Relaxed structures from a DFT study of Cl2 adsorbed on Ge(100)-(2×1), with one OH and one H on each dimer, and every OH on the same side of the row

They can include metastable forms and reference structures, such as a clean host or a free molecule. Learned potentials proposed many of the starting structures, and made any amorphous part.

A slab (Cl2Ge56H24O4), relaxed in r2SCAN+rVV10 with the first 32 atoms held:
86
Lattice="11.3135 0 0 0 11.3135 0 0 0 28" pbc="T T F"
H 3.679 0.85 5.012
H 9.329 0.845 5
H 4.81 1.982 5.005
H 10.466 1.981 5.005
H 0.845 3.673 5
H 6.507 3.678 5.011
H 1.98 4.81 5.005
H 7.639 4.811 5.005
H 3.673 6.502 5
H 9.335 6.507 5.012
H 4.809 7.638 5.005
H 10.467 7.639 5.005
H 0.85 9.335 5.012
H 6.502 9.33 5
H 1.982 10.467 5.005
H 7.637 10.466 5.005
Ge 2.828 0 5.94
Ge 8.485 0 5.94
Ge 0 2.828 5.94
Ge 5.657 2.828 5.94
Ge 2.828 5.657 5.94
Ge 8.485 5.657 5.94
Ge 0 8.485 5.94
Ge 5.657 8.485 5.94
Ge 1.414 1.414 7.354
Ge 7.071 1.414 7.354
Ge 4.243 4.243 7.354
Ge 9.899 4.243 7.354
Ge 1.414 7.071 7.354
Ge 7.071 7.071 7.354
Ge 4.243 9.899 7.354
Ge 9.899 9.899 7.354
Ge 11.289 0.02 8.761
Ge 8.496 2.803 8.759
Ge 2.81 2.851 8.76
Ge 0.028 5.644 8.761
Ge 5.634 5.676 8.761
Ge 2.842 8.456 8.758
Ge 8.466 8.508 8.761
Ge 5.684 11.302 8.761
Ge 4.261 1.435 10.095
Ge 7.061 4.234 10.094
Ge 9.915 7.087 10.093
Ge 1.402 9.885 10.087
Ge 9.884 1.406 10.248
Ge 1.422 4.25 10.25
Ge 4.232 7.062 10.249
Ge 7.077 9.907 10.251
Ge 8.52 5.629 11.42
Ge 2.865 11.278 11.409
Ge 5.642 2.857 11.51
Ge 11.3 8.506 11.501
Ge 8.479 0.003 11.735
Ge 11.302 2.833 11.674
Ge 2.827 5.657 11.733
Ge 5.655 8.482 11.678
Ge 1.491 1.317 12.888
Ge 7.162 6.982 12.91
Ge 6.988 1.495 13.034
Ge 9.836 4.308 13.01
Ge 1.33 7.143 13.025
Ge 4.183 9.962 13
Ge 4.307 4.203 13.108
Ge 9.951 9.841 13.092
Ge 3.322 2.239 14.197
Ge 0.603 10.809 14.231
Ge 5.134 0.5 14.283
Ge 7.991 3.336 14.29
Ge 6.274 5.169 14.27
Ge 10.791 6.164 14.283
Ge 8.978 7.909 14.257
Ge 2.333 8.991 14.269
H 5.469 0.127 15.733
H 8.377 2.983 15.732
H 11.153 5.784 15.726
H 2.701 8.655 15.723
O 2.651 2.634 15.848
O 0.45 0.272 15.863
O 6.138 5.982 15.872
O 8.411 8.303 15.91
H 7.699 7.691 16.149
H 2.071 1.92 16.16
H 0.05 11.006 16.521
H 6.037 5.355 16.603
Cl 4.546 3.091 17.203
Cl 6.252 3.575 18.251

A slab (Cl2Ge56H24O4), relaxed in r2SCAN+rVV10 with the first 32 atoms held:
86
Lattice="11.3135 0 0 0 11.3135 0 0 0 28" pbc="T T F"
H 3.679 0.85 5.012
H 9.329 0.845 5
H 4.81 1.982 5.005
H 10.466 1.981 5.005
H 0.845 3.673 5
H 6.507 3.678 5.011
H 1.98 4.81 5.005
H 7.639 4.811 5.005
H 3.673 6.502 5
H 9.335 6.507 5.012
H 4.809 7.638 5.005
H 10.467 7.639 5.005
H 0.85 9.335 5.012
H 6.502 9.33 5
H 1.982 10.467 5.005
H 7.637 10.466 5.005
Ge 2.828 0 5.94
Ge 8.485 0 5.94
Ge 0 2.828 5.94
Ge 5.657 2.828 5.94
Ge 2.828 5.657 5.94
Ge 8.485 5.657 5.94
Ge 0 8.485 5.94
Ge 5.657 8.485 5.94
Ge 1.414 1.414 7.354
Ge 7.071 1.414 7.354
Ge 4.243 4.243 7.354
Ge 9.899 4.243 7.354
Ge 1.414 7.071 7.354
Ge 7.071 7.071 7.354
Ge 4.243 9.899 7.354
Ge 9.899 9.899 7.354
Ge 11.291 0.017 8.761
Ge 2.812 2.849 8.762
Ge 8.503 2.797 8.758
Ge 0.029 5.64 8.758
Ge 5.635 5.676 8.759
Ge 2.84 8.463 8.762
Ge 8.463 8.511 8.76
Ge 5.678 11.303 8.762
Ge 4.252 1.426 10.104
Ge 7.061 4.225 10.084
Ge 9.917 7.088 10.082
Ge 1.406 9.896 10.101
Ge 1.42 4.244 10.249
Ge 4.235 7.067 10.245
Ge 9.891 1.4 10.253
Ge 7.073 9.912 10.25
Ge 8.52 5.627 11.399
Ge 2.851 11.294 11.448
Ge 5.656 2.838 11.501
Ge 11.302 8.498 11.496
Ge 8.476 0.001 11.738
Ge 0.003 2.816 11.683
Ge 2.83 5.658 11.718
Ge 5.645 8.498 11.681
Ge 7.154 6.98 12.887
Ge 1.492 1.326 12.962
Ge 9.837 4.301 12.978
Ge 1.35 7.15 13.018
Ge 4.177 9.97 13.025
Ge 6.994 1.49 13.051
Ge 4.301 4.183 13.066
Ge 9.947 9.829 13.083
Ge 6.248 5.163 14.216
Ge 9.01 7.849 14.205
Ge 5.134 0.512 14.304
Ge 3.337 2.273 14.264
Ge 7.991 3.361 14.27
Ge 10.822 6.132 14.251
Ge 2.32 9 14.29
Ge 0.558 10.8 14.267
H 8.384 3.067 15.722
H 11.143 5.775 15.708
H 2.691 8.633 15.735
H 5.481 0.139 15.751
O 6.056 5.964 15.831
O 0.282 0.168 15.908
O 2.843 2.766 15.916
O 8.478 8.068 15.933
H 7.643 7.598 16.092
H 2.169 2.167 16.262
H 10.866 11.051 16.373
H 5.658 5.392 16.496
Cl 8.296 10.296 16.763
Cl 8.156 0.876 17.535

A slab (Cl2Ge56H24O4), relaxed in r2SCAN+rVV10 with the first 32 atoms held:
86
Lattice="11.3135 0 0 0 11.3135 0 0 0 28" pbc="T T F"
H 3.679 0.85 5.012
H 9.329 0.845 5
H 4.81 1.982 5.005
H 10.466 1.981 5.005
H 0.845 3.673 5
H 6.507 3.678 5.011
H 1.98 4.81 5.005
H 7.639 4.811 5.005
H 3.673 6.502 5
H 9.335 6.507 5.012
H 4.809 7.638 5.005
H 10.467 7.639 5.005
H 0.85 9.335 5.012
H 6.502 9.33 5
H 1.982 10.467 5.005
H 7.637 10.466 5.005
Ge 2.828 0 5.94
Ge 8.485 0 5.94
Ge 0 2.828 5.94
Ge 5.657 2.828 5.94
Ge 2.828 5.657 5.94
Ge 8.485 5.657 5.94
Ge 0 8.485 5.94
Ge 5.657 8.485 5.94
Ge 1.414 1.414 7.354
Ge 7.071 1.414 7.354
Ge 4.243 4.243 7.354
Ge 9.899 4.243 7.354
Ge 1.414 7.071 7.354
Ge 7.071 7.071 7.354
Ge 4.243 9.899 7.354
Ge 9.899 9.899 7.354
Ge 11.292 0.017 8.761
Ge 8.498 2.806 8.761
Ge 2.809 2.853 8.759
Ge 0.026 5.642 8.76
Ge 5.632 5.678 8.761
Ge 2.844 8.46 8.761
Ge 8.467 8.506 8.76
Ge 5.681 11.299 8.759
Ge 4.252 1.428 10.089
Ge 7.058 4.237 10.094
Ge 9.914 7.085 10.093
Ge 1.409 9.891 10.095
Ge 9.892 1.408 10.245
Ge 1.425 4.253 10.25
Ge 7.071 9.899 10.245
Ge 4.232 7.063 10.253
Ge 8.504 5.644 11.428
Ge 2.853 11.298 11.429
Ge 5.642 2.842 11.492
Ge 0.004 8.488 11.495
Ge 0.003 2.83 11.675
Ge 2.828 5.66 11.739
Ge 5.647 8.487 11.689
Ge 8.482 11.306 11.711
Ge 1.501 1.341 12.935
Ge 7.156 7 12.949
Ge 6.987 1.471 13.009
Ge 9.847 4.316 12.983
Ge 9.96 9.836 13.048
Ge 4.172 9.97 13.006
Ge 4.298 4.176 13.085
Ge 1.342 7.145 13.052
Ge 8.011 3.311 14.239
Ge 6.277 5.112 14.211
Ge 0.571 10.816 14.225
Ge 5.137 0.504 14.282
Ge 3.333 2.258 14.271
Ge 10.787 6.156 14.282
Ge 9.007 7.928 14.252
Ge 2.318 9.018 14.283
H 5.508 0.124 15.724
H 8.354 2.994 15.705
H 11.104 5.747 15.724
H 2.686 8.733 15.742
O 0.303 0.218 15.862
O 2.808 2.679 15.931
O 6.116 5.732 15.928
O 8.521 8.412 15.912
H 2.101 2.084 16.215
H 7.85 7.807 16.252
H 11.192 10.915 16.468
H 6.167 5.008 16.563
Cl 3.782 6.186 16.733
Cl 1.946 6.478 17.541

A slab (Cl2Ge56H24O4), relaxed in r2SCAN+rVV10 with the first 32 atoms held:
86
Lattice="11.3135 0 0 0 11.3135 0 0 0 28" pbc="T T F"
H 3.679 0.85 5.012
H 9.329 0.845 5
H 4.81 1.982 5.005
H 10.466 1.981 5.005
H 0.845 3.673 5
H 6.507 3.678 5.011
H 1.98 4.81 5.005
H 7.639 4.811 5.005
H 3.673 6.502 5
H 9.335 6.507 5.012
H 4.809 7.638 5.005
H 10.467 7.639 5.005
H 0.85 9.335 5.012
H 6.502 9.33 5
H 1.982 10.467 5.005
H 7.637 10.466 5.005
Ge 2.828 0 5.94
Ge 8.485 0 5.94
Ge 0 2.828 5.94
Ge 5.657 2.828 5.94
Ge 2.828 5.657 5.94
Ge 8.485 5.657 5.94
Ge 0 8.485 5.94
Ge 5.657 8.485 5.94
Ge 1.414 1.414 7.354
Ge 7.071 1.414 7.354
Ge 4.243 4.243 7.354
Ge 9.899 4.243 7.354
Ge 1.414 7.071 7.354
Ge 7.071 7.071 7.354
Ge 4.243 9.899 7.354
Ge 9.899 9.899 7.354
Ge 11.292 0.023 8.761
Ge 2.806 2.849 8.757
Ge 8.509 2.817 8.761
Ge 0.012 5.633 8.761
Ge 5.638 5.679 8.762
Ge 2.856 8.47 8.759
Ge 8.464 8.504 8.762
Ge 5.672 11.285 8.759
Ge 4.237 1.41 10.085
Ge 7.085 4.259 10.097
Ge 9.887 7.06 10.1
Ge 1.429 9.913 10.088
Ge 9.902 1.421 10.249
Ge 1.404 4.234 10.245
Ge 7.062 9.888 10.25
Ge 4.247 7.075 10.251
Ge 5.688 2.801 11.424
Ge 0.034 8.463 11.426
Ge 2.818 0.022 11.482
Ge 8.467 5.677 11.511
Ge 11.306 2.834 11.724
Ge 2.829 5.647 11.681
Ge 5.658 8.477 11.731
Ge 8.479 11.312 11.681
Ge 4.334 4.152 12.925
Ge 9.975 9.803 12.921
Ge 7.007 1.474 13.004
Ge 9.818 4.318 13.031
Ge 1.339 7.107 13.005
Ge 4.172 9.984 13.008
Ge 1.473 1.361 13.065
Ge 7.113 7.002 13.106
Ge 3.416 2.321 14.237
Ge 2.285 9.012 14.208
Ge 0.471 10.773 14.245
Ge 5.156 0.508 14.28
Ge 7.97 3.322 14.28
Ge 6.156 5.059 14.277
Ge 10.793 6.173 14.293
Ge 9.052 7.989 14.261
H 5.533 0.156 15.725
H 8.329 2.939 15.723
H 11.187 5.819 15.734
H 2.664 8.633 15.702
O 3.183 3.07 15.863
O 5.619 5.39 15.948
O 8.868 8.735 15.883
O 11.282 11.192 15.91
H 4.873 4.817 16.176
H 10.582 10.593 16.206
H 8.055 8.478 16.343
H 2.792 2.468 16.505
Cl 4.382 8.5 16.528
Cl 6.13 8.323 17.676

A slab (Cl2Ge56H24O4), relaxed in r2SCAN+rVV10 with the first 32 atoms held:
86
Lattice="11.3135 0 0 0 11.3135 0 0 0 28" pbc="T T F"
H 3.679 0.85 5.012
H 9.329 0.845 5
H 4.81 1.982 5.005
H 10.466 1.981 5.005
H 0.845 3.673 5
H 6.507 3.678 5.011
H 1.98 4.81 5.005
H 7.639 4.811 5.005
H 3.673 6.502 5
H 9.335 6.507 5.012
H 4.809 7.638 5.005
H 10.467 7.639 5.005
H 0.85 9.335 5.012
H 6.502 9.33 5
H 1.982 10.467 5.005
H 7.637 10.466 5.005
Ge 2.828 0 5.94
Ge 8.485 0 5.94
Ge 0 2.828 5.94
Ge 5.657 2.828 5.94
Ge 2.828 5.657 5.94
Ge 8.485 5.657 5.94
Ge 0 8.485 5.94
Ge 5.657 8.485 5.94
Ge 1.414 1.414 7.354
Ge 7.071 1.414 7.354
Ge 4.243 4.243 7.354
Ge 9.899 4.243 7.354
Ge 1.414 7.071 7.354
Ge 7.071 7.071 7.354
Ge 4.243 9.899 7.354
Ge 9.899 9.899 7.354
Ge 0.018 5.654 8.749
Ge 11.286 0.026 8.768
Ge 2.819 2.824 8.76
Ge 8.499 2.807 8.759
Ge 5.632 5.68 8.768
Ge 2.851 8.458 8.764
Ge 8.491 8.498 8.76
Ge 5.661 11.306 8.755
Ge 4.228 1.39 10.144
Ge 7.066 4.238 10.093
Ge 9.938 7.089 10.129
Ge 1.411 9.895 10.093
Ge 1.409 4.239 10.188
Ge 7.084 9.916 10.188
Ge 9.888 1.421 10.258
Ge 4.235 7.071 10.266
Ge 8.51 5.646 11.441
Ge 5.651 2.832 11.484
Ge 0.045 8.519 11.537
Ge 2.795 11.261 11.522
Ge 5.696 8.528 11.645
Ge 8.442 0.004 11.69
Ge 11.305 2.883 11.664
Ge 2.789 5.613 11.675
Ge 7.14 6.998 12.928
Ge 1.486 1.429 12.957
Ge 6.992 1.503 13.037
Ge 4.301 4.184 13.026
Ge 9.821 4.323 13.026
Ge 1.322 7.066 13.047
Ge 9.893 9.817 13.008
Ge 4.249 9.983 13.031
H 4.302 7.012 13.887
Ge 6.216 5.145 14.238
Ge 3.229 8.088 14.189
Ge 11.271 0.076 14.257
Ge 5.145 0.535 14.321
Ge 3.36 2.308 14.279
Ge 7.969 3.36 14.295
Ge 10.763 6.166 14.33
Ge 8.967 7.93 14.264
O 10.228 1.261 15.104
H 5.505 0.152 15.763
H 9.701 0.842 15.795
H 8.281 3.058 15.763
H 11.138 5.79 15.768
Cl 1.087 10.384 15.841
O 2.898 2.858 15.916
O 5.993 5.675 15.937
O 8.448 8.475 15.889
H 5.17 6.167 16.074
H 7.835 7.838 16.279
H 2.434 2.168 16.405
Cl 3.351 7.988 16.373

A slab (Cl2Ge56H24O4), relaxed in r2SCAN+rVV10 with the first 32 atoms held:
86
Lattice="11.3135 0 0 0 11.3135 0 0 0 28" pbc="T T F"
H 3.679 0.85 5.012
H 9.329 0.845 5
H 4.81 1.982 5.005
H 10.466 1.981 5.005
H 0.845 3.673 5
H 6.507 3.678 5.011
H 1.98 4.81 5.005
H 7.639 4.811 5.005
H 3.673 6.502 5
H 9.335 6.507 5.012
H 4.809 7.638 5.005
H 10.467 7.639 5.005
H 0.85 9.335 5.012
H 6.502 9.33 5
H 1.982 10.467 5.005
H 7.637 10.466 5.005
Ge 2.828 0 5.94
Ge 8.485 0 5.94
Ge 0 2.828 5.94
Ge 5.657 2.828 5.94
Ge 2.828 5.657 5.94
Ge 8.485 5.657 5.94
Ge 0 8.485 5.94
Ge 5.657 8.485 5.94
Ge 1.414 1.414 7.354
Ge 7.071 1.414 7.354
Ge 4.243 4.243 7.354
Ge 9.899 4.243 7.354
Ge 1.414 7.071 7.354
Ge 7.071 7.071 7.354
Ge 4.243 9.899 7.354
Ge 9.899 9.899 7.354
Ge 11.288 0.015 8.759
Ge 8.493 2.802 8.76
Ge 2.81 2.852 8.759
Ge 0.024 5.65 8.764
Ge 5.634 5.678 8.758
Ge 2.841 8.455 8.758
Ge 8.471 8.507 8.764
Ge 5.688 11.299 8.763
Ge 4.25 1.422 10.091
Ge 7.055 4.235 10.093
Ge 9.915 7.092 10.108
Ge 1.393 9.874 10.089
Ge 9.881 1.4 10.243
Ge 1.419 4.25 10.244
Ge 4.249 7.076 10.247
Ge 7.088 9.908 10.254
Ge 8.51 5.632 11.424
Ge 2.857 11.264 11.407
Ge 5.633 2.844 11.501
Ge 11.28 8.529 11.535
Ge 0.004 2.806 11.655
Ge 2.825 5.676 11.71
Ge 5.681 8.486 11.689
Ge 8.487 11.312 11.752
Ge 1.419 1.224 12.889
Ge 7.178 6.984 12.941
Ge 6.99 1.508 13.038
Ge 9.832 4.268 12.971
Ge 1.371 7.178 13.024
Ge 4.187 9.954 12.995
Ge 4.309 4.235 13.082
Ge 9.948 9.859 13.169
Ge 3.296 2.225 14.057
Ge 10.827 6.125 14.213
Ge 5.124 0.508 14.274
Ge 7.985 3.353 14.292
Ge 6.246 5.169 14.282
Ge 8.984 7.887 14.33
Ge 2.39 8.982 14.322
Ge 0.603 10.724 14.429
H 8.386 2.985 15.727
H 2.834 8.58 15.73
H 5.398 0.197 15.752
O 2.419 2.474 15.845
O 0.722 0.594 15.857
H 1.703 1.716 15.925
H 1.947 3.325 15.914
O 5.843 5.735 15.926
O 8.158 7.977 15.916
Cl 0.257 5.261 16.12
H 6.467 6.433 16.182
Cl 11.021 9.18 16.394
H 8.791 8.344 16.555
H 0.46 0.108 16.655

A slab (Ge56H24O4), relaxed in r2SCAN+rVV10 with the first 32 atoms held:
84
Lattice="11.3135 0 0 0 11.3135 0 0 0 28" pbc="T T F"
H 3.679 0.85 5.012
H 9.329 0.845 5
H 4.81 1.982 5.005
H 10.466 1.981 5.005
H 0.845 3.673 5
H 6.507 3.678 5.011
H 1.98 4.81 5.005
H 7.639 4.811 5.005
H 3.673 6.502 5
H 9.335 6.507 5.012
H 4.809 7.638 5.005
H 10.467 7.639 5.005
H 0.85 9.335 5.012
H 6.502 9.33 5
H 1.982 10.467 5.005
H 7.637 10.466 5.005
Ge 2.828 0 5.94
Ge 8.485 0 5.94
Ge 0 2.828 5.94
Ge 5.657 2.828 5.94
Ge 2.828 5.657 5.94
Ge 8.485 5.657 5.94
Ge 0 8.485 5.94
Ge 5.657 8.485 5.94
Ge 1.414 1.414 7.354
Ge 7.071 1.414 7.354
Ge 4.243 4.243 7.354
Ge 9.899 4.243 7.354
Ge 1.414 7.071 7.354
Ge 7.071 7.071 7.354
Ge 4.243 9.899 7.354
Ge 9.899 9.899 7.354
Ge 11.288 0.02 8.764
Ge 8.489 2.802 8.763
Ge 2.804 2.858 8.756
Ge 0.022 5.655 8.764
Ge 5.633 5.676 8.765
Ge 2.843 8.452 8.759
Ge 8.472 8.504 8.76
Ge 5.697 11.293 8.754
Ge 4.268 1.43 10.064
Ge 7.065 4.243 10.106
Ge 9.908 7.091 10.111
Ge 1.381 9.859 10.088
Ge 1.419 4.258 10.244
Ge 7.092 9.904 10.25
Ge 9.882 1.407 10.252
Ge 4.236 7.062 10.258
Ge 8.535 5.619 11.447
Ge 2.89 11.249 11.357
Ge 5.636 2.838 11.499
Ge 11.288 8.499 11.546
Ge 11.263 2.879 11.665
Ge 2.784 5.696 11.737
Ge 5.688 8.469 11.678
Ge 8.495 11.299 11.748
Ge 1.48 1.313 12.774
Ge 7.201 6.991 12.939
Ge 7.013 1.508 13.025
Ge 4.186 9.934 12.977
Ge 4.309 4.251 13.076
Ge 9.909 4.405 13.078
Ge 1.224 7.069 13.09
Ge 9.917 9.807 13.17
Ge 3.36 2.193 14.03
Ge 0.655 10.801 14.149
Ge 5.162 0.467 14.249
Ge 2.337 8.942 14.226
Ge 8.022 3.359 14.262
Ge 6.267 5.161 14.262
Ge 9.09 7.74 14.318
Ge 10.951 6.005 14.718
H 5.396 0.181 15.74
H 8.335 2.98 15.721
H 2.696 8.719 15.709
O 0.681 0.399 15.796
H 1.731 1.535 15.903
O 2.448 2.275 15.88
O 5.874 5.734 15.918
O 8.232 8.024 15.909
H 1.994 3.118 16.016
H 6.463 6.474 16.126
H 8.852 7.921 16.64
H 0.599 11.126 16.556
